monoclinic HfO2 (P21/c), Ta on Hf's site, net spin 1 μB at charge 0 and 2 μB at charge -1 by r²SCAN + one-dimensional multiphonon theory with HSE06 coupling (remark: such values missed their lab check badly, and real capture can be far faster) → electron-capture cross section of the 0 charge state at 300 K, direct multiphonon process 6.4e-16 cm²
wurtzite GaN (P63mc), Ga-on-N antisite, net spin 2 μB at charge +2 and 3 μB at charge +1 by HISS + one-dimensional multiphonon theory with HSE06 coupling (remark: from an extrapolated curve; such values missed their lab check badly, and real capture can be far faster) → direct multiphonon-emission cross section for valence-band hole capture at 300 K, q = +1 8.7e-22 cm²
InGaZnO4 (P2/m), defect pair of a vacant O site and a Hf substitutional on In, with its cations ordered, on the In site with 6 O neighbours at a mean 2.19 Å and the O site with 1 Ga + 3 In neighbours at a mean 2.15 Å, net spin 0 μB at charge +3 and 1 μB at charge +2 by HISS + one-dimensional multiphonon theory with HSE06 coupling (remark: one charge is never the lowest (negative U); the pair isn't bound at some charges; from an extrapolated curve; near or past the s-wave limit, so it only shows fast capture; such values missed their lab check badly, and real capture can be far faster) → electron-capture cross section of the +3 charge state at 300 K, direct multiphonon process 3.1e-12 cm²
β-Si3N4, C substitutional on N, on the N site with 3 Si neighbours at a mean 1.73 Å, net spin 1 μB at charge 0 and 0 μB at charge -1, in a metastable form at charge -1 by HSE06 + one-dimensional multiphonon theory (remark: other routes probably dominate; such values missed their lab check badly, and real capture can be far faster) → direct multiphonon-emission cross section for valence-band hole capture at 300 K, q = -1 1.3e-18 cm², direct multiphonon-emission cross section for valence-band hole capture at 150 K, q = -1 1.8e-18 cm², direct multiphonon-emission cross section for valence-band hole capture at 450 K, q = -1 1.8e-18 cm², direct multiphonon rate coefficient for hole capture at T = 300 K into the defect with initial charge q = -1 1.5e-11 cm³/s, activation energy of the hole capture cross section near 300 K for charge state -1 0.00 eV
4H-SiC (P63mc), vacancy of C, on the quasi-cubic site of C, net spin 0 μB at charge +2 and 1 μB at charge +1 by HISS + one-dimensional multiphonon theory with HSE06 coupling (remark: the carrier changes its orbital on the way; from an extrapolated curve; other routes probably dominate; such values missed their lab check badly, and real capture can be far faster) → electron-capture cross section of the +2 charge state at 300 K, direct multiphonon process 7.3e-19 cm²
quartz (SiO2) (P3221), Mg substitutional on Si, net spin 1 μB at charge -1 and 0 μB at charge -2 by HISS + one-dimensional multiphonon theory with HSE06 coupling (remark: the carrier changes its orbital on the way; from an extrapolated curve; other routes probably dominate; such values missed their lab check badly, and real capture can be far faster) → direct multiphonon-emission cross section for valence-band hole capture at 300 K, q = -2 5.2e-21 cm²
diamond cubic Si (Fd-3m), N on Si's site, net spin 0 μB at charge +1 and 1 μB at charge 0 by DD-r²SCAN + one-dimensional multiphonon theory with HSE06 coupling (remark: the carrier changes its orbital on the way; such values missed their lab check badly, and real capture can be far faster) → direct multiphonon-emission cross section for valence-band hole capture at 300 K, q = 0 2.7e-15 cm²
α-Al2O3 (R-3c), Ru in an interstitial position, net spin 2 μB at charge 0 and 1 μB at charge -1 by DD-r²SCAN + one-dimensional multiphonon theory with HSE06 coupling (remark: the spin is unsure; a lower electronic state was found; one charge is never the lowest (negative U); one vibration describes it poorly; from an extrapolated curve; such values missed their lab check badly, and real capture can be far faster) → electron-capture cross section of the 0 charge state at 300 K, direct multiphonon process 9.4e-20 cm²
β-Ga2O3 (C2/m), Ag on Ga's site, on the Ga site with 6 O neighbours at a mean 2.00 Å, net spin 2 μB at charge 0 and 1 μB at charge -1 by DD-r²SCAN + one-dimensional multiphonon theory with HSE06 coupling (remark: the host also self-traps holes; other routes probably dominate; such values missed their lab check badly, and real capture can be far faster) → direct multiphonon-emission cross section for valence-band hole capture at 300 K, q = -1 1.9e-22 cm²